Computed values

one Al atom on suspended single-layer 1H-MoSe$_2$ with a vacancy cluster of one Mo plus three nearest-neighbour Se atoms, cut from the top face, adsorbed from below
functional: r2SCAN+rVV10
Bader charge of Al: 1.68 e
Hirshfeld moment of Al: 0.08 μB
net spin moment: 1 μB
shortest Al-Se distance: 2.41 Å
shortest Al-Mo distance: 2.69 Å

α-cristobalite SiO2(101) with 4.9 single silanols per nm², reaction O-WF5* + GeH4 → O-WHF4* + GeH3F (ligand swap with a co-reactant; following O-H* + WF6 → O-WF5* + HF; the grafted W is bonded to one O of the surface), 1.63 nm² cell
functional: transition-state theory on ωB97M-V//r2SCAN+rVV10
remark: not checked against measurements; the products lie above the transition state
log10 of the rate constant of crossing the barrier in s⁻¹ (from the adsorbed state, 300 °C): -1.4
log10 of the rate constant of crossing the barrier in s⁻¹ (from the adsorbed state, 400 °C): 0.4

amorphous indium gallium oxide (1:1 In:Ga) with one O replaced by N, at an O site with original bond lengths of 1.84 and 1.85 Å (Ga–O) and 2.18 Å (In–O)
functional: r2SCAN meta-GGA
remark: a learned potential made the glass; not checked against measurements, and a related check on crystals missed; one site in one model
reaction energy of filling the O vacancy (negative if favourable) (from ½N2, charge 0 when empty and -1 when filled, Fermi level at the conduction band minimum): 0.07 eV
reaction energy of filling the O vacancy (negative if favourable) (from ½N2, charge +2 when empty and -1 when filled, Fermi level at the conduction band minimum): -0.24 eV

SiBr$_3$CH$_3$(ads) → SiBr$_3$(ads) + CH$_3$(ads) on hexagonal MoSi$_2$(10-11) (Si termination)
functional: RPBE//rev-vdW-DF2
energy of the transition state relative to the gas-phase reactant: 2.00 eV

Si(001)–HfO$_2$ interface, Si atom (bonded to 1 Cl at 2.08 Å and 3 Si at 2.35 to 2.40 Å; bonded to the added Cl; 0.7 Å into the Si from the interface) at a Si dangling bond (backed by three Si) with added Cl (charge 0; 0.3 Å into the amorphous HfO2 from the interface) in a stack
functional: r2SCAN ΔSCF on HSE06 geometries
remark: atoms' shifts narrowly missed their lab check; one small model of the interface; the frozen core made Si's shifts 12% too large in test molecules
core-level Si 2p binding-energy shift (relative to the same atom without the defect): 0.79 eV

low-density amorphous InGaZnO$_4$ (5.53 g/cm³), O atom (bonded to 1 Ga and 3 Zn; 2.75 Å from the defect) at interstitial H (charge +1; as a hydroxyl; nearest metals Zn at 2.4 Å, Zn at 2.4 Å, Zn at 2.4 Å, Ga at 2.4 Å and In at 2.7 Å)
functional: r2SCAN meta-GGA
remark: such values missed their lab check; a learned potential made the glass
quadrupole coupling C_Q of ¹⁷O: 2.08 MHz
field-gradient asymmetry η: 0.58

Ga-doped α-PbO$_2$-type TiO$_2$ (2 Ga_Ti + 1 V_O per 8 f.u.), lowest-energy configuration found, zero stress, space group P1
functional: HSE06 on r2SCAN+rVV10 geometries
remark: not checked against measurements; the α-PbO2-type cell's phonons weren't tested
calculated band gap: 4.16 eV

baddeleyite-type hafnium dioxide, Li$_\text{i}$
functional: HSE06 hybrid DFT
remark: a lower state may be missing; the carriers may be the host's own; this method missed its lab check on levels
zero phonon line (hole capture at charge 0): 5.43 eV
relaxation energy (hole capture at charge 0): 0.91 eV
mean phonon energy (hole capture at charge 0): 65 meV
lower bound on the Huang Rhys factor (hole capture at charge 0): 13.8
classical barrier to nonradiative capture (hole capture at charge 0): 5.65 eV
emission peak if radiative (hole capture at charge 0): 4.52 eV

the gas-phase reaction ZrI4 + NH3 → ZrI3(NH2) + HI
functional: transition-state theory on PBE0-D3(BJ)
remark: not checked against measurements; the saddle lies below the separated products; the barrier from the reactants' complex may be much higher
log10 of the rate per molecule in s⁻¹ under 100 Pa of the co-reactant (200 °C): -3.8
log10 of the rate per molecule in s⁻¹ under 100 Pa of the co-reactant (300 °C): -2.5
log10 of the rate per molecule in s⁻¹ under 100 Pa of the co-reactant (400 °C): -1.6

H-containing amorphous SiBCN (8 at.% H, simulated as Si$_{28}$B$_{24}$N$_{54}$C$_8$H$_{10}$), reaction Si-N + HF → Si-F + H-N of one molecule with one Si-N bond, at one representative 1.74 Å Si–N bond, attacked Si coordinated by 4 N, leaving N by 1 B and 2 Si at 116° and 121° to that bond
functional: r2SCAN on r2SCAN+rVV10 geometries
remark: not checked against measurements; the glass is a bond-switching model; other bonds change too; this glass's gap and easiest reactions may be those of defects
energy of the molecule beside the bond before it reacts (relative to the free gas and the empty glass): 0.28 eV

oxygen vacancy in amorphous In–Ga–Zn–O (In:Ga:Zn = 2:1:3), E$_F$ at the CBM, referenced to ½O$_2$
functional: HISS
remark: a learned potential made the glass; not checked against measurements
standard deviation over sites of the formation energy (charge +2): 0.70 eV

zinc-blende aluminium arsenide, P$_\text{As}$, neutral point defects, number density 1·10²⁰ cm⁻³
functional: PBEsol (partly with r2SCAN force constants) + T-matrix and Boltzmann transport
remark: the same calculation in r2SCAN missed its lab check
mean phonon-defect scattering rate from the mass change alone (0.5 THz): 0.0067 ns⁻¹
mean phonon-defect scattering rate from the mass change alone (1 THz): 0.11 ns⁻¹
mean phonon-defect scattering rate from the mass change alone (1.5 THz): 0.65 ns⁻¹
mean phonon-defect scattering rate from the mass change alone (2 THz): 2.9 ns⁻¹
mean phonon-defect scattering rate from the mass change alone (3 THz): 26 ns⁻¹
mean phonon-defect scattering rate from the mass change alone (4 THz): 63 ns⁻¹

Nb_4 cluster on monolayer MoS$_2$, no reaction with the surface
functional: GGA-PBEsol
remark: the same calculation in r2SCAN+rVV10 missed its lab check; rests on an intact structure that is metastable against reacting with the surface
energy of the heaped or upright form less the flat-lying form: -0.75 eV

freestanding (100)-oriented tetragonal ZrO$_2$ (P42/nmc) thin film with a thickness of 8 cation layers, clean surfaces, biaxial strain ε = +1.5%, indices of the 3.6 × 3.6 × 5.2 Å bulk cell
functional: one-shot HSE06 on r2SCAN+rVV10 orbitals and geometries
remark: not checked against measurements; it may have no barrier to the lower form; only metastable
surface energy (mean of both faces, relative to the equally strained crystal): 1.60 J/m2
energy relative to the bulk monoclinic (P21/c) phase without strain: 591.5 meV per cation

Al2Y (space group Fd-3m), interstitial Al, in an open site, not as a dumbbell, lowest such form found
functional: r2SCAN + dilute-defect thermodynamics
remark: not checked against measurements
effective (Arrhenius) formation energy at 300 °C (stoichiometric crystal): 3.86 eV
effective (Arrhenius) formation energy at 300 °C (0.2 at.% excess Al): 3.27 eV
effective (Arrhenius) formation energy at 300 °C (0.2 at.% excess Y): 4.57 eV

TaCl$_5$ adsorbate on a clean bixbyite Y$_2$O$_3$(111) slab, not dissociated, surface concentration 0.52E14 cm-2
functional: r2SCAN+rVV10
shortest bond from adsorbate Cl to surface Y: 2.89 Å
shortest bond from adsorbate Ta to surface O: 1.88 Å
largest change in Ta-Cl bond length on adsorption: 0.377 Å